First-principles data

bare α-Al2O3(0001), reaction AlCl3* + TMEDA(g) → AlCl3(TMEDA)* (TMEDA = tetramethylethylenediamine) at a top Al atom (originally bonded to 3 O), 1.37 nm² cell by ωB97M-V//r²SCAN+rVV10 (remark: not checked against measurements; a state may be metastable) → reaction energy of ligand uptake 0.08 eV
Mo₂C (Pbcn), point defect Naᵢ by RPBE on r²SCAN geometries (remark: not checked against measurements) → dissolution energy of Na, referenced to bulk Na 6.75 eV